According to r²SCAN, an O atom (bonded to 2 Ga and 1 Zn; 2.85 Å from the defect) (the lower in shift of 2 such) at interstitial H (charge -1; as a hydroxyl; nearest metals Zn at 2.5 Å, Ga at 2.5 Å, Zn at 2.6 Å, Ga at 2.7 Å and Zn at 2.8 Å) in amorphous mixed oxide of indium, gallium and zinc in the atomic proportions 1:1:2 (remark: not checked against measurements; a learned potential made the glass; metals trap two of the electrons, and in HSE06 such forms are almost never as stable as charge +1; includes a lasting rearrangement of the glass; without the cell's charged background, about 0.2 eV higher per unit of positive charge; with the core hole its sign may differ) has an initial-state O 1s binding energy relative to the average for oxygen in the defect-free film of -0.18 eV and an initial-state oxygen 1s core-electron binding energy minus that of the same atom without the defect of -0.44 eV.
According to rev-vdW-DF2, Ti substituting for Co at the coincidence interface of Si-terminated CoSi2(111) with two sheets of graphene (one solute atom per 1.10 nm², matched at 3:7 surface cells, rotated by 10.9°, graphene strained by 0.1% and 0.1%) (remark: the same calculation in r2SCAN missed its lab check; an idealized interface, with no sites tried inside the graphene; a lower, rearranged form isn't counted) has a Δ(2γ_int) per solute atom in the Rice-Wang model, solute on the CoSi$_{2}$ fracture surface (negative = embrittling) of -0.13 eV.
At the RPBE//rev-vdW-DF2 level, the dissociation of adsorbed AlH(CH$_{3}$)$_{2}$ into adsorbed AlH(CH$_{3}$) and CH$_{3}$ on Al-terminated RuAl(100) with 5.6 preadsorbed Cl atoms per nm² (1.07 nm² surface supercell) (remark: this method puts whole depositions too far uphill; the search may have missed a lower arrangement of the layer) shows a reaction energy relative to isolated adsorbed species, without coadsorbate interactions of -0.08 eV.
At the rev-vdW-DF2//r²SCAN+rVV10 level, the removal of one surface atom as GeCl4(g) on Ge(111)-Cl surface with 4.8 nm⁻² of additional adsorbed Cl on top of one Cl per top Ge atom (surface unit cell of 1.25 nm²) (remark: not checked against measurements; a rebuilt layer, which a real surface needn't reach; an upper bound) shows a removal energy of the most easily removed site found, with surface species providing any ligands of 1.96 eV.
At the HSE06 on r²SCAN+rVV10 geometries level, 2 Be_Ca in 16-formula-unit wurtzite CaO (1 SQS cell, stress = 0) (remark: not checked against measurements; the wurtzite cell's phonons weren't tested) shows a total energy referenced to the rock-salt polymorph of 112.3 meV per formula unit.
According to HSE06 on r²SCAN geometries, a Zn atom (bonded to 4 O at 1.89 to 2.05 Å) in amorphous mixed oxide of indium, gallium and zinc in the atomic proportions 3:2:1 (pristine structure from quench run 8) (remark: such values missed their lab check; a learned potential made the glass) has a ⁶⁷Zn C_Q of -24.0 MHz.
At the ωB97M-V//r²SCAN+rVV10 level, EtOH adsorbed on bare anatase TiO2(001) (undissociated, 0.78 molecules/nm²) (remark: the real surface's reconstruction is left out; the surface is metastable, as it has a lower form; at best metastable, as a reacted form is lower in r2SCAN+rVV10; a bond of the surface opens) shows an adsorption energy, defined as E(adsorbate/surface) − E(surface) − E(free adsorbate) of -1.26 eV.
At the LAK on r²SCAN geometries level, an O atom (bonded to 3 Ga; 3.09 Å from the defect) at an O vacancy holding one H (charge -1; as H on metal; the missing O was bonded to 4 Ga; nearest metals Ga at 1.4 Å, Ga at 1.8 Å, Ga at 2.3 Å, Ga at 2.5 Å and Ga at 3.3 Å) in amorphous In-Ga-O with In:Ga = 1:5 (remark: such values missed their lab check; a learned potential made the glass; it may ionize in a larger cell; metals trap two of the electrons, and in HSE06 such forms are almost never as stable as charge +1) shows a ¹⁷O quadrupole coupling C_Q (eQV_zz/h) of 4.25 MHz.